Simulation summary

We ran r2SCAN+rVV10 on glassy BSiKOx (B:Si:K = 43:32:25) (remark: a learned potential made the glass) and found that its mean nearest-neighbour bond distance is 2.054 angstrom and its formation energy relative to the pure elements is -2.67 eV per atom.